r2SCAN+rVV10 predicts that AuKI6 in P-1 has a hole mass (at 14° from [10−1]) of 0.96 m_e, a hole mass (at 28° from [111]) of 1.6 m_e and a hole mass (at 14° from [1−11]) of 3.3 m_e.
DFT (r2SCAN) gives Au5Ge2Sb2 in C2/m a unscreened plasma energy of free electrons of 4.60 eV, a least unscreened plasma energy over polarisations of 3.42 eV, a lowest plasmon of 12.55 eV, a plasmonic quality −ε1/ε2 at 633 nm of 0.25, a sunlight absorbed by an opaque piece of 35 % and a daylight through a 10 nm film of 21 %.
DFT (r2SCAN) predicts that GaRh2Mg in P4/mmm has a unscreened plasma energy of free electrons of 5.79 eV, a least unscreened plasma energy over polarisations of 5.43 eV, a lowest plasmon of 18.53 eV, a plasmonic quality −ε1/ε2 at 633 nm of 0.10, a sunlight absorbed by an opaque piece of 41 % and a daylight through a 10 nm film of 28 %.
DFT (r2SCAN) gives Zn3Pt4CaSr2 in P-4m2 a field gradient Vzz (Sr) of -1.22 ×10²¹ V/m², a field gradient's asymmetry (Sr) of 0.66, a quadrupole coupling size (Sr) of 8.99 MHz, a highest NQR line (Sr) of 1.44 MHz, a field gradient Vzz (Ca) of 1.93 ×10²¹ V/m² and a field gradient's asymmetry (Ca) of 0.00.
DFT (r2SCAN) predicts that Zn2CaSr in Fm-3m has a mean Bader basin volume (Sr) of 20.9 Å³, a mean Bader basin volume (Ca) of 16.5 Å³ and a mean Bader basin volume (Zn) of 35.1 Å³.
DFT (r2SCAN) predicts that Al3Rh2Mg in Cmcm has a states at the Fermi level per eV per atom of its element (Rh 4d) of 0.27 and a states at the Fermi level per eV per atom of its element (Al 3p) of 0.26.
DFT (r2SCAN) predicts that Ga2LiSbO6 in C2/c has an electron mass (at 8° from [10−1]) of 0.31 m_e, an electron mass (at 25° from [101]) of 0.35 m_e and an electron mass (along b) of 0.38 m_e.
DFT (r2SCAN) gives Y7Sr in Fm-3m a mean Bader basin volume (Y) of 36.8 Å³ and a mean Bader basin volume (Sr) of 23.8 Å³.